Calculated properties

crystal & symmetry & case & method & remark & result \\
\hline
NaBH$_{3}$ & P$\bar{1}$ & lithium on the sodium site, on 1 of 12 sublattice sites & HSEsol & - & calculated widest band gap in the vicinity of the Fermi level 5.849 eV; calculated HOMO-LUMO gap 5.849 eV \\
PH$_{4}$I & P4/nmm & arsenic on the phosphorus site, on 1 of 8 sublattice sites & HSE06+D3(BJ) & - & calculated widest band gap in the vicinity of the Fermi level 4.818 eV; calculated HOMO-LUMO gap 4.818 eV \\
L12 FePd3 & Pm-3m & Rh substituting for Pd, 1 in 24 & DFT (PBEsol) & - & density of states N(E) averaged over approximately E$_{F}$ ± 0.4 eV 1.030 states/eV per atom; spin polarization around the Fermi energy -47.13 %; maximum spin magnetic moment on a single atom 3.296 μB \\
francium copper silver antimonide (Fr$_{3}$CuAg$_{2}$Sb$_{2}$) & C2/m & - & DFT (r2SCAN) & - & volume 39 Å3/atom \\
intermetallic Au$_{6}$CuInSn$_{8}$ & P$\bar{3}$m1 & neutral gold self-interstitial, 48-atom host supercell, chemical potentials taken from the elemental phases & PET-OMat-S (machine-learned potential) & - & E$_{form}$ -0.7 eV \\
barium yttrium silver selenide (BaYAgSe$_{3}$) & Cmcm & (110) surface, slab thickness = 8.1 Å & r2SCAN+rVV10 & - & valence band maximum below the vacuum level 4.9 eV \\
copper zinc chromium sulfide (CuZnCr$_{4}$S$_{8}$) & I$\bar{4}$m2 & - & hybrid DFT (HSE06) & - & density of states N(E) averaged over approximately E$_{F}$ ± 0.4 eV 0.225 states/eV per atom; spin polarization around the Fermi energy 68.92 %; maximum spin magnetic moment on a single atom 2.899 μB \\
Sn2Si5 & C2/m & (100) surface, 16.4 Å film, hydrogen-capped & DFT (r2SCAN) & - & surface energy referenced to the bulk and molecular H$_{2}$ 0.392 J/m^2 \\
strontium indium phosphide (SrIn$_{2}$P$_{2}$) & R$\bar{3}$m & - & DFT (PBEsol) & - & VRH shear modulus G 35.20 GPa; Hill Young's modulus E$_{H}$ 87.32 GPa; elastic constant C$_{11}$ 110.9 GPa; elastic constant C$_{12}$ 25.89 GPa; elastic constant C$_{13}$ 31.98 GPa \\
BeSiP$_{2}$ & Pmn2$_{1}$ & - & SevenNet-0 (machine-learned potential) & - & volume 17 Å3/atom \\
Bi$_{2}$Sb$_{2}$Se$_{3}$Te$_{3}$ & - & neutral antimony antisite on the tellurium site (3-fold site) in a sheet, simulation box of 20 atoms & TASK & - & total magnetic moment per cell 1 μB; maximum spin magnetic moment on a single atom 0.168 μB \\
TiV2C2 & R-3m & (11-20) surface, 8.8 Å film & HSE03 & doubtful: it includes the strain energy of another functional's geometry & surface energy σ 3.6 J/m^2 \\
In5As2Sb3 & C2/m & neutral Sb-on-In antisite (site 3 of 3), 30-atom cell & DFT (r2SCAN) & - & density of states N(E) averaged over approximately E$_{F}$ ± 0.4 eV 0.474 states/eV per atom \\
potassium hafnium hydride (K$_{2}$HfH$_{6}$) & P$\bar{6}$2m & (10$\bar{1}$0) surface, slab thickness = 5.4 Å & PET-OMAD-S (machine-learned potential) & - & surface energy σ 0.4 J/m^2 \\
Zr3S3Se2Te & P3m1 & Sb substituting for Zr (next to 6 S), 1 in 12 & TM & doubtful: it includes the strain energy of another functional's geometry & substitution energy E$_{sub}$ 4.1 eV \\
α-YSF & P4/nmm & (100) surface, slab thickness = 14.9 Å & SG4 & - & calculated band-gap energy 1.6 eV \\
Mg2InY3Zn3 & Amm2 & - & PET-OMAD-S (machine-learned potential) & - & polycrystalline transverse sound velocity 2.472 km s⁻¹; Debye temperature from elastic wave velocities 293.6 K \\
tantalum manganese boride (TaMn$_{2}$B$_{4}$) & Immm & gallium on the boron site (3-fold site), on 1 of 20 sublattice sites & DFT (PBEsol) & - & substitution energy E$_{sub}$ 4.2 eV \\
NiSeS & P2$_{1}$3 & (001) surface, slab thickness = 11.3 Å & HISS & doubtful & electron affinity 4.8 eV \\
intermetallic Mg$_{3}$PdCu & Cmcm & (100) surface, slab thickness = 8.9 Å & MS-PBEl & - & work function Φ 3.9 eV \\
GaAl$_{2}$BAs$_{4}$ & Pmm2 & neutral arsenic antisite on the aluminum site, simulation box of 64 atoms & DFT (r2SCAN) & - & average displacement of first-nearest-neighbor atoms away from the defect site 0.144 Å; largest atomic shift in the host crystal 0.187 Å \\
yttrium cobalt antimonide (YCoSb$_{2}$) & P4/nmm & - & DFT (LDA) & - & calculated band-gap energy 0.0 eV \\
hafnium tungsten molybdenum silicide (HfW$_{2}$MoSi$_{8}$) & Fmmm & germanium on the silicon site (next to 1 Mo, 5 Si and 4 W), on 1 of 16 sublattice sites & DFT (r2SCAN) & - & density of states N(E) averaged over approximately E$_{F}$ ± 0.4 eV 0.271 states/eV per atom \\
hafnium titanium niobium nitride (HfTiNbN$_{3}$) & P3m1 & - & SevenNet-0 (machine-learned potential) & - & VRH shear modulus G 87.04 GPa; Hill Young's modulus E$_{H}$ 236.7 GPa; elastic constant C$_{11}$ 390.6 GPa; elastic constant C$_{12}$ 211.1 GPa; elastic constant C$_{13}$ 244.4 GPa; elastic constant C$_{33}$ 348.3 GPa \\